DFT results

Compound, Space group, System, Method, Remark, Result
MgZr2In(100) surface, I4/mmm, 4.4 Å film, GGA-PBEsol, -, density of states within about 0.2 eV of the Fermi level 1.722 states/eV per atom
Hf2Zr2VSe10, C2/m, "sheet, 2 layers", r²SCAN, -, density of states within about 0.2 eV of the Fermi level 0.192 states/eV per atom; spin polarisation near the Fermi level 59.65 %; largest spin moment on one atom 1.353 μB
AuAg2Sn4(001) surface, C2/m, 11.0 Å film, GGA-PBEsol, doubtful, density of states within about 0.2 eV of the Fermi level 0.401 states/eV per atom
W5Ag2, C2/m, "(100) surface, 9.2 Å film", WC, -, density of states within about 0.2 eV of the Fermi level 0.647 states/eV per atom
Sc3Hf2N4, C2/m, "(001) surface, 6.7 Å film", HSE, -, density of states within about 0.2 eV of the Fermi level 0.424 states/eV per atom
Fe2Pd8Ag, -, "(100) film, about 13 Å thick (on the ordered crystal's own axes), with Ni for the outermost Fe", GGA-PBEsol, -, density of states within about 0.2 eV of the Fermi level 1.106 states/eV per atom; spin polarisation near the Fermi level -45.71 %; largest spin moment on one atom 3.268 μB
MnFe3Co2(010) surface, Cmmm, 6.0 Å film, HSE, -, density of states within about 0.2 eV of the Fermi level 0.464 states/eV per atom; spin polarisation near the Fermi level -46.95 %; largest spin moment on one atom 3.363 μB
Zr4WZn3, P4/mmm, "(110) surface, 11.8 Å film", HSE, -, density of states within about 0.2 eV of the Fermi level 0.613 states/eV per atom